compound  space group  case  functional  remark  result
4H-SiC  -  Al–O defect pair ($\mathrm{Al_{Si}}$–$\mathrm{O_{i}}$), 4H polytype, charge +1, Cs symmetry, local vibrational mode: the highest of 4, mainly a stretch of C-O  r²SCAN  -  isotope shift of the harmonic wavenumber (¹⁸O in place of ¹⁶O at the defect's O) -28.2 cm-1; isotope shift of the harmonic wavenumber (¹³C in place of ¹²C at a C 1.33 Å from the defect's O) -27.5 cm-1
wurtzite GaN  -  B–N defect pair ($\mathrm{B_{Ga}}$–$\mathrm{N_{i}}$), charge +1, Cs symmetry, local vibrational mode: the 6th highest of 8, in a phonon gap  r²SCAN  its lab check passed, but had no case like this  isotope shift of the harmonic wavenumber (¹⁵N in place of ¹⁴N at the defect's N) -1.1 cm-1; isotope shift of the harmonic wavenumber (¹⁰B in place of ¹¹B at the defect's B) 3.1 cm-1
zinc-blende ZnS  F$\bar{4}$3m  vacancy–H defect pair ($\mathrm{V_{S}}$–$\mathrm{H_{i}}$), charge -1, C2v symmetry, local vibrational mode: the 3rd highest of 3, a bend or wag of H across its bonds to Zn and Zn  r²SCAN  the cell may be too small  isotope shift of the harmonic wavenumber (D in place of the defect's H) -162.4 cm-1; harmonic H/D wavenumber ratio (D in place of the defect's H) 1.369
2H-MoS$_{2}$  P6$_{3}$/mmc  F–H defect pair ($\mathrm{F_{S}}$–$\mathrm{H_{i}}$), 2H polytype, at the measured lattice, charge -1, Cs symmetry, local vibrational mode: the highest of 4  r²SCAN  -  isotope shift of the harmonic wavenumber (D in place of the defect's H) -355.6 cm-1; harmonic H/D wavenumber ratio (D in place of the defect's H) 1.405
ordered Hf$_{0.5}$Zr$_{0.5}$O$_{2}$  Pc  Mg–N defect pair (MgHf–NO), polar orthorhombic phase, Hf and Zr in alternate (001) planes, charge -1, at a 3-fold site of O, C1 symmetry, local vibrational mode: the only one, mainly a stretch of O-N  r²SCAN  its lab check passed, but had no case like this; may lie within the host's longitudinal optical band  isotope shift of the harmonic wavenumber (¹⁵N in place of ¹⁴N at the defect's N) -16.3 cm-1; isotope shift of the harmonic wavenumber (¹⁸O in place of ¹⁶O at an O 1.52 Å from the defect's N) -14.7 cm-1
zinc-blende Si$_{0.5}$Ge$_{0.5}$  F$\bar{4}$3m  B–P defect pair (BGe–PGe), an ordered alloy, charge 0, Cs symmetry, local vibrational mode: the 8th highest of 10, in a phonon gap  r²SCAN  its lab check passed, but had no case like this  isotope shift of the harmonic wavenumber (¹⁰B in place of ¹¹B at the defect's B) 1.7 cm-1
zinc-blende GaAs  F-43m  Be on Ga's site next to N on As's site, charge -1, C3v symmetry, local vibrational mode: the 2nd highest of 4, shared by the defect's N and Be, 2-fold degenerate  r²SCAN  -  isotope shift of the harmonic wavenumber (¹⁵N in place of ¹⁴N at the defect's N) -11.7 cm-1
zinc-blende InP  F-43m  Mg on In's site next to interstitial H, charge 0, C3v symmetry, local vibrational mode: the 3rd highest of 8, 2-fold degenerate  r²SCAN  the cell may be too small  isotope shift of the harmonic wavenumber (²⁶Mg in place of ²⁴Mg at the defect's Mg) -2.4 cm-1
diamond-cubic Ge  Fd-3m  C on Ge's site next to N on Ge's site, at the measured lattice, charge -3, C1 symmetry, local vibrational mode: the 2nd highest of 5, an asymmetric Ge-C-Ge stretch  r²SCAN  -  isotope shift of the harmonic wavenumber (¹⁵N in place of ¹⁴N at the defect's N) -1.3 cm-1; isotope shift of the harmonic wavenumber (¹³C in place of ¹²C at the defect's C) -20.5 cm-1
quartz-type GeO$_{2}$  -  vacancy–H defect pair ($\mathrm{V_{Ge}}$–$\mathrm{H_{i}}$), charge -1, C1 symmetry, local vibrational mode: the 3rd highest of 5, mostly of atoms other than the defect's H and O, in a phonon gap  r²SCAN  its lab check passed, but had no case like this  isotope shift of the harmonic wavenumber (¹⁸O in place of ¹⁶O at an O 1.02 Å from the defect's H) -34.1 cm-1
zinc-blende GaP  F-43m  Mg on Ga's site next to Si on Ga's site, charge 0, Cs symmetry, local vibrational mode: the highest of 4 found about its light atoms, mainly a stretch of P-Si  r²SCAN  -  isotope shift of the harmonic wavenumber (³⁰Si in place of ²⁸Si at the defect's Si) -9.1 cm-1
hexagonal La2O3  P-3m1  N on O's site next to Si on La's site, charge +2, at a 4-fold site of O, C1 symmetry, local vibrational mode: the highest of 5, shared by the defect's N and Si  r²SCAN  its lab check passed, but had no case like this  isotope shift of the harmonic wavenumber (³⁰Si in place of ²⁸Si at the defect's Si) -13.7 cm-1; isotope shift of the harmonic wavenumber (¹⁵N in place of ¹⁴N at the defect's N) -0.4 cm-1; isotope shift of the harmonic wavenumber (¹⁸O in place of ¹⁶O at an O 1.65 Å from the defect's Si) -16.1 cm-1
ferroelectric orthorhombic HfO$_{2}$  -  vacancy–H defect pair ($\mathrm{V_{O}}$–$\mathrm{H_{i}}$), charge -1, at a 4-fold site of O, C1 symmetry, local vibrational mode: the highest of 3  r²SCAN  -  isotope shift of the harmonic wavenumber (D in place of the defect's H) -481.1 cm-1; harmonic H/D wavenumber ratio (D in place of the defect's H) 1.405